DFT results

Compound; Space group; Functional; Remark; Static εr; experimental value
Ru2HfSi; Fm-3m; r2SCAN; -; 53.6; -
MgScInS4; Imma; r2SCAN; -; 13.4; -
ordered Ga0.75Al0.25P; I-42m; r2SCAN; -; 10.9; -
Cu4HfTe4; I-42m; r2SCAN and r2SCAN+rVV10; -; 10.4; -
Ag3PdF7; Cm; r2SCAN; -; 11.0; -
RbAuI3; C2/m; r2SCAN and r2SCAN+rVV10; -; 13.5; -
Mn(SCN)2; C2/m; r2SCAN+rVV10 and HSE06; -; 7.7; -
CaMgGeO4; Pnma; r2SCAN; -; 7.5; -
Cu2HfTe3; C2/m; r2SCAN; -; 17.8; -
CrHfF6; I4/mmm; r2SCAN+U and HSE06; has imaginary modes; 5.4; -
ZnB2C8N8; P-3m1; r2SCAN and r2SCAN+rVV10; -; 3.7; -
CaBiO3; R3; r2SCAN; -; 18.1; -
layered LiCrO2; -; r2SCAN+U and HSE06; -; 13.0; -
TiSbS3; Pnma; r2SCAN+U+rVV10 and HSE06; -; 23.5; -
Mg3MnO4; I4/mmm; r2SCAN+U and HSE06; -; 12.4; -
KIO3; R3c; r2SCAN; -; 9.3; KIO3 (P1): static permittivity = 16.85 (298 K, at 2 MHz)